Simulation summary

formula, symmetry, system, method, remark, result
ordered YSn0.5Ge0.5, No. 38, superlattice with a 1 + 1 repeat, DFT-PBEsol, -, density of states within about 0.4 eV of the Fermi energy 0.527 states/eV per atom; shear modulus (VRH average) 47.35 GPa; VRH Young's modulus 118.3 GPa; maximum phonon frequency at Γ (simulation cell) 197.7 cm-1; Poisson's ratio (Voigt–Reuss–Hill average) 0.249; polycrystalline longitudinal elastic wave velocity v_l 4.743 km/s
tetragonal BaO2, I4/mmm, -, DFT-r2SCAN, doubtful: two programs disagree under PBEsol, harmonic mean of the directional hole effective masses 2.868 m_e
AlScAg2O4, No. 13, superlattice with a 2 + 2 repeat, DFT-PBEsol, -, static dielectric constant 12
HfTiGe, P4/nbm, 2 + 2 superlattice, DFT-PBEsol, -, enthalpy of formation -0.6 eV/atom